Simulation summary

With r2SCAN meta-GGA, we obtain for the strontium palladium tungsten oxide SrPdWO₆ in P312 (T = 600 K) a cutoff frequency for 50% of the phonon heat transport of 60 1/cm and a cutoff frequency for 90% of the phonon heat transport of 190 1/cm.
Calculations on the sodium calcium indium phosphide Na₃Ca₃InP₄ in P6₃mc (T = 300 K) with r2SCAN meta-GGA yield a cutoff frequency for 50% of the phonon heat transport of 36 1/cm and a cutoff frequency for 90% of the phonon heat transport of 169 1/cm.
Calculations on the zirconium tin oxide Zr₃SnO₈ in P-43m (T = 600 K) with r2SCAN meta-GGA yield a cutoff frequency for 50% of the phonon heat transport of 132 1/cm and a cutoff frequency for 90% of the phonon heat transport of 346 1/cm.
Calculations on LaCrSeO₆ in P-31c (T = 600 K) with r²SCAN+U yield a cutoff frequency for 50% of the phonon heat transport of 81 1/cm and a cutoff frequency for 90% of the phonon heat transport of 346 1/cm.
Calculations on half-Heusler TiPtGe in F-43m (at 300 K) with r2SCAN meta-GGA yield a cutoff frequency for 50% of the phonon heat transport of 55 1/cm and a cutoff frequency for 90% of the phonon heat transport of 121 1/cm.
Calculations on Zn₂GaPN₄ in I-4 (T = 300 K) with r2SCAN meta-GGA yield a cutoff frequency for 50% of the phonon heat transport of 79 1/cm and a cutoff frequency for 90% of the phonon heat transport of 132 1/cm.
Calculations on σ-Ta₂Al (T = 600 K) with r2SCAN meta-GGA yield a cutoff frequency for 50% of the phonon heat transport of 72 1/cm and a cutoff frequency for 90% of the phonon heat transport of 125 1/cm.
With r²SCAN+rVV10, we obtain for Sc₃AsTe₃ in P6₃/m (T = 600 K) a cutoff frequency for 50% of the phonon heat transport of 36 1/cm and a cutoff frequency for 90% of the phonon heat transport of 101 1/cm.
Calculations on Sr₄Ti₅Si₄O₂₂ in C2/m (T = 600 K) with r2SCAN meta-GGA yield a cutoff frequency for 50% of the phonon heat transport of 71 1/cm and a cutoff frequency for 90% of the phonon heat transport of 390 1/cm.
Calculations on NaFe2(HPO4)(PO4) in P-1 (at 300 K) with r²SCAN+U yield a cutoff frequency for 50% of the phonon heat transport of 38 1/cm and a cutoff frequency for 90% of the phonon heat transport of 130 1/cm.
Calculations on monoclinic germanium phosphide (T = 300 K) with r²SCAN+rVV10 yield a cutoff frequency for 50% of the phonon heat transport of 68 1/cm and a cutoff frequency for 90% of the phonon heat transport of 135 1/cm.
Calculations on beta-niobium subcarbide in P-31m (T = 300 K) with r2SCAN meta-GGA yield a cutoff frequency for 50% of the phonon heat transport of 131 1/cm and a cutoff frequency for 90% of the phonon heat transport of 208 1/cm.